DFT results

Q: What does rev-vdW-DF2//r2SCAN+rVV10 give for the reaction SiMe2(C2H4CF3)(NMe2) → SiMe2(C2H4CF3)* + NMe2* (SiMe2(C2H4CF3)(NMe2) = (dimethylamino)dimethyl(3,3,3-trifluoropropyl)silane) on bare Cu(111) (0.88 nm² cell) (remark: not checked against measurements)?
A: The ΔE, separated reactants → adsorbed products is -0.14 eV.

Task: estimate the rev-vdW-DF2 result for the molybdenum (321) surface with adsorbed CH (supercell area of 1.11 nm²) (remark: the surface itself rearranges; at best metastable in rev-vdW-DF2).
Answer: electron work function at a surface coverage of 11.7 nm⁻² 4.03 eV and mean atoms-in-molecules (Bader) net charge per adsorbate at 11.7 per square nanometre -0.95 e

Q: What does transition-state theory on r2SCAN+rVV10 give for one H2O molecule in amorphous fluorinated silicon oxide (SiOF) with 7 at.% fluorine (simulation cell Si36F8O68) (bottleneck site of one supercell, within a ring formed by 8 Si and 8 O atoms, centred 1.72 Å from the closest atom of the undistorted network, shortest contact H···F = 1.91 Å) (remark: not checked against measurements; the glass is a bond-switching model; may hold only below about 10^4 Pa; uncertain by an order of magnitude or more; a real film may be far more permeable)?
A: The decadic logarithm of the gas permeability coefficient in mol·m⁻¹·s⁻¹·Pa⁻¹ for that cell at infinite dilution and 25 °C is -18.7.

Q: What does r2SCAN+rVV10 give for polar orthorhombic (Pca21) ZrO2 with Sn on 6.25% of the cation sites and uncompensated vacancies on 3.12% of the O sites (stress-free, one quasi-random Zr30Sn2O62 cell)?
A: The density (ρ) is 6.045 g/cm^3 and the effective polar-mode frequency is 298 1/cm.

Q: What does ωB97M-V//ωB97X-D3(BJ) give for the gas-phase ion-pair formation e⁻ + RuEt(CO)2 → Ru(CO)2⁻ + C2H5⁺ + e⁻ (remark: not checked against measurements)?
A: The thermochemical onset at 0 K is 9.44 eV.

Q: What does RPBE//rev-vdW-DF2 give for the reaction Ru(EtCp)(dmpd)* → Ru(cyclo[C(CHCH3)CHCHCHCH])(dmpd)* + H* on Ru(0001) precovered with 1.3 (EtCp) per nm² (1.59 nm² cell, dmpd: 2,4-dimethylpentadienyl) (remark: the reactant is unbound in this method, so this means little)?
A: The transition-state energy relative to the adsorbed reactant is 0.77 eV.

Q: What does DLPNO-CCSD(T)/CBS//B3LYP-D4 plus ωB97M-V/SMD solvation give for the aqueous reaction CH3C(O)OOH + Si(OH)(GeH3)(SiH3)2 → CH3COOH + Si(OH)(SiH3)2(OGeH3) (undissociated molecules at 1 mol/L in pure water, no explicit solvent) (remark: checked against only a few measurements)?
A: The ΔG_rxn at 25 °C is -450.7 kJ mol⁻¹.

Q: What does ωB97M-V//ωB97X-D3(BJ) give for gaseous WF5(NHtBu) (name: (tert-butylamido)pentafluorotungsten) (remark: not checked against measurements)?
A: The vertical IP is 10.36 eV, the vertical EA is 2.30 eV, the EA_adiab is 2.76 eV and the vertical detachment energy of the anion is 3.27 eV.

Q: What does r2SCAN meta-GGA give for an O atom (bonded to 4 In; to 3 In and 1 Zn without the defect; 2.72 Å from the defect) at interstitial H (charge -1; as a hydroxyl; nearest metals In at 2.6 Å, Ga at 2.6 Å, Ga at 2.8 Å, In at 2.8 Å and In at 3.1 Å) in amorphous InGaZnO_x (In/Ga/Zn molar ratio 10/1/1) (remark: such values missed their lab check; a learned potential made the glass; it may ionize in a larger cell; metals trap two of the electrons, and in HSE06 such forms are almost never as stable as charge +1; includes a lasting rearrangement of the glass)?
A: The ¹⁷O quadrupolar coupling constant C_Q is 2.98 MHz and the asymmetry parameter of the nuclear quadrupole interaction is 0.65.

Q: What does optB88-vdW//rev-vdW-DF2 give for SiClCH3(ads) → CH3(ads) + SiCl(ads) on NiSi2(111) with Si termination (remark: the same calculation in rev-vdW-DF2 missed its lab check)?
A: The transition-state energy relative to the adsorbed reactant is 1.37 eV.

Q: What does rev-vdW-DF2 give for the band of the C-C stretch of CH bonded to two C and Hf (the higher in wavenumber of 2 such; 2 modes per cell) at the reacting site before the step O-Hf(C5H5)(NMe2)2* → O-HfH(C5H5)(NMe2)* + MeN=CH2 (earlier: HfCp(NMe2)3 binds at O-H and loses NMe2 as HNMe2) on alpha-cristobalite SiO2 (101) surface carrying 4.9 × 10¹⁴ single silanols/cm² (1.6 nm² surface cell)?
A: The mean bond distance of the stretching bonds is 1.421 Å.

Task: estimate the r2SCAN+rVV10 result for the ligand transfer F* + SiCl2(CH3)2 → Cl* + SiFCl(CH3)2, which hands Cl to a top Hf atom (originally bonded to 5 F and 3 O) on fluorinated m-HfO2(-111) with 18.3 F/nm² (1.31 nm² supercell) (remark: the ligand ends on another atom; the starting site has a lower form; the surface is metastable, as it has a lower form).
Answer: difference in zero-point vibrational energy between the separated products and the separated reactants 0.00 eV

Task: estimate the HSE06 (partly with r2SCAN force constants) + T-matrix and Boltzmann transport result for substitutional As in Si (defects of charge +1 at 1 × 10²⁰ cm⁻³, no scattering by free electrons or holes) (remark: the same calculation in r2SCAN missed its lab check on dopants that give free carriers).
Answer: lattice thermal conductivity at 300 K with a boundary scattering length of 20 nm 14.7 W/(m K), lattice thermal conductivity at 300 K with a boundary scattering length of 100 nm 30.7 W/(m K) and lattice thermal conductivity at 300 K with a boundary scattering length of 1000 nm 53.0 W/(m K)

Q: What does r2SCAN meta-GGA give for an O atom (bonded to 2 In and 2 Zn; 3.81 Å from the defect) at an O vacancy (charge +2; the missing O was bonded to 2 In and 2 Zn; nearest metals Zn at 1.8 Å, Zn at 2.4 Å, In at 2.6 Å, Zn at 2.6 Å and In at 2.7 Å) in In-Zn-O in the amorphous phase (In:Zn at. ratio 1:3) (remark: such values missed their lab check; a learned potential made the glass)?
A: The ¹⁷O quadrupolar coupling constant C_Q is 2.27 MHz and the asymmetry parameter of the nuclear quadrupole interaction is 0.41.

Task: estimate the HSE06 hybrid DFT result for a substitutional N impurity at the O site in InGaZnO4 in #10 (Ga and Zn ordered in rows, charge +1, spin 1, on the O site with 2 Ga and 2 Zn at a mean 1.99 Å, about Cs symmetry, nucleus: Ga with 4 O at 1.87 to 2.19 Å and 1 N at 1.95 Å, 1.95 Å from the atom with the most spin) (remark: this charge is never the stable one; the isotropic part lacks core polarization).
Answer: isotropic hyperfine parameter a(⁶⁹Ga) -85.4 MHz and b(⁶⁹Ga) (axial hf term, A∥ = a + 2b) 1.11 MHz

Q: What does transition-state theory with Eckart tunneling on CCSD(T)//ωB97X-D3(BJ) give for gas-phase N2H4 activation by MoCl4 through oxidative addition to yield Mo(NH2)2Cl4 (remark: the same calculation in ωB97M-V missed its lab check on rates; needs a change of spin, so may be far slower; may be far slower at low pressure; its basis overbinds saddles with such heavy atoms, so the barrier is probably too low)?
A: The log10 of the high-pressure rate constant k∞ (cm³ molecule⁻¹ s⁻¹) on the triplet potential energy surface at T = 100 °C is -20.8, the log10 of the high-pressure rate constant k∞ (cm³ molecule⁻¹ s⁻¹) on the triplet potential energy surface at T = 200 °C is -19.4, the log10 of the high-pressure rate constant k∞ (cm³ molecule⁻¹ s⁻¹) on the triplet potential energy surface at T = 300 °C is -18.5 and the log10 of the high-pressure rate constant k∞ (cm³ molecule⁻¹ s⁻¹) on the triplet potential energy surface at T = 400 °C is -17.8.

Task: estimate the r2SCAN meta-GGA result for the Zn-vacancy pair (Zn_Sn–V_O) in rutile SnO2 in #136 (charge 0, atom: Zn with 5 O at 1.96 to 2.10 Å, part of the defect).
Answer: net Bader charge on Zn in the ground state 1.38 e

Task: estimate the ωB97X-D3(BJ) result for gaseous TeBr (name: tellurium monobromide).
Answer: Te–Br interatomic distance 2.442 Å

Q: What does optB88-vdW//rev-vdW-DF2 give for cyclo[CH2CH2CH2CH2CH2CH2CHCH] adsorbed on Pt(111) (remark: the same calculation in rev-vdW-DF2 missed its lab check)?
A: The surface binding energy of the adsorbate, Eb (negative if bound) is -1.83 eV and the formation energy w.r.t. CH4(g) + H2(g) is 4.99 eV.

Task: estimate the CCSD(T)//ωB97X-D3(BJ) result for the gas-phase electron-impact dissociative ionization e + CoCl(CO) → CoCl⁺ + CO + 2e (remark: not checked against measurements).
Answer: thermochemical onset at 0 K 10.57 eV

Task: estimate the r2SCAN+rVV10 result for a free-standing HfO2 slab (parent phase: polar orthorhombic Pca21, orientation: (001), cation layers: 6) (polar axis along c, 1×2 supercell (52 Å²) with 2 OH⁻ adsorbed on the positive surface and 2 H⁺ on the negative surface, 1 Ca substituting for Hf and 1 oxygen vacancy, dopants in the outermost cation layer of the negative polar surface) (remark: this method missed its lab check).
Answer: segregation energy from the film's middle (negative if favorable) -0.993 eV per Ca

Q: What does ωB97M-V with measured sublimation enthalpies and rev-vdW-DF2's formation energy of the solid give for the reaction 2 MoOCl4(g) + 7 SiH2Cl2(g) → MoSi2(s) + MoO2Cl2(g) + 5 SiCl4(g) + 7 H2(g) (remark: this method missed its lab check)?
A: The reaction enthalpy at 298 K is -7.89 eV.

Q: What does r2SCAN meta-GGA give for ZrRhGe in #62 (r²SCAN geometry, b < a < c setting)?
A: The product of bulk resistivity and electron mean free path for current along a, with constant mean free path is 23.4 ×10⁻¹⁶ Ω m², the ρ₀λ product along b (constant mean free path approximation) is 15.2 ×10⁻¹⁶ Ω m², the ρλ along the c axis at constant λ is 14.8 ×10⁻¹⁶ Ω m² and the ρ0λ from the directionally averaged conductivity in the constant-mean-free-path approximation is 17.0 ×10⁻¹⁶ Ω m².

Q: What does HSE06 hybrid DFT give for a substitutional Fe impurity at the Si site in 4H-SiC in #186 (Wyckoff 2b site, 4-fold coordinated by C, mean neighbour distance 1.89 Å)?
A: The distance between Fe and its nearest neighbor C in the +1 charge state is 1.93 Å, the displacement of Fe from the lattice site in charge state +1 is 0.02 Å, the distance between Fe and its nearest neighbor C in the 0 charge state is 1.97 Å, the displacement of Fe from the lattice site in charge state 0 is 0.01 Å, the distance between Fe and its nearest neighbor C in the -2 charge state is 2.04 Å and the displacement of Fe from the lattice site in charge state -2 is 0.01 Å.

Q: What does r2SCAN meta-GGA give for a free-standing [0001] NW (diameter 0.73 nm) of Os in #194 (13 atoms/cell) (remark: not checked against measurements; magnetic here, unlike the bulk, perhaps spuriously)?
A: The per-atom excess energy E_exc vs. bulk (0 K) is 2.013 eV per atom and the surface excess energy based on nominal area at 0 K is 4.21 J/m2.

Task: estimate the r2SCAN meta-GGA result for F substituting for Al in an off-center position in Ni2Al3 in #164 (crystallographic position 2d, occupied by Al in the ideal crystal) (remark: not checked against measurements).
Answer: formation energy relative to the most stable F site in the extreme Ni-rich limit, where a native defect has zero formation energy 1.88 eV, formation energy relative to the most stable F site in the extreme Al-rich limit, where a native defect has zero formation energy 3.52 eV and defect formation energy relative to the lowest-energy F site, with chemical potentials halfway between their extremes 2.70 eV

Task: estimate the transition-state theory on r2SCAN+rVV10 result for MoO2Cl2 adsorbed on a full inhibitor layer of dichlorodimethylsilane (bound by SiMe2Cl2 + H* → SiC2H6Cl* + HCl; 2.6 per nm²), less one molecule per cell, on a-Si3N4 with 4.3 NH2/nm² and 4.3 NH/nm² (10 Pa gas pressure, 1.16 nm² cell) (remark: not checked against measurements; one patch of a glass that a learned potential made; the slab has a lower form; with estimated vibrations).
Answer: log10 of the equilibrium site occupancy (fraction of sites) by the intact molecule at 400 °C, neglecting reactions -4.6

Task: estimate the r2SCAN with HSE06 band edges result for a substitutional As impurity at the Y site in yttrium aluminum garnet (Y3Al5O12) (remark: a further charge may be stable).
Answer: max. stable charge state q 2 e and minimum stable charge state 0.00 e

Q: What does HSE06+rVV10 on r2SCAN+rVV10 geometries give for Cu adatom on free-standing 1L 1H-WSe2 with a WSe6 nanopore (one W and all six Se bonded to it absent) (remark: the same calculation in r2SCAN+rVV10 missed its lab check; the empty opening is metastable)?
A: The adsorption energy at the most stable site, relative to the isolated atom (positive = bound) is 4.15 eV and the relative energy of the deepest site (zero: adatom on pristine sheet) is -3.23 eV.

Q: What does ωB97X-D3(BJ) give for gaseous BCl2(O2CH) (name: dichloro(formato)borane)?
A: The zero-point vibrational energy (ZPVE) is 0.844 eV, the min. harmonic vib. freq. is 61 1/cm and the largest harmonic wavenumber is 3100 1/cm.

Task: estimate the ωB97M(2)//PBE0-D3(BJ) result for the gas-phase reaction AlEt3(NH3) → AlEt3 + NH3 (remark: this method missed its lab check).
Answer: reaction enthalpy for bond cleavage at 298 K 98.0 kJ mol⁻¹

Task: estimate the optB88-vdW//rev-vdW-DF2 result for the reaction MoO2Cl2* + H* → MoO2Cl* + HCl* on Mo/N-terminated β-Mo2N(001) (remark: this method puts whole depositions too far uphill).
Answer: energy change of the surface reaction, each species adsorbed on its own 2.29 eV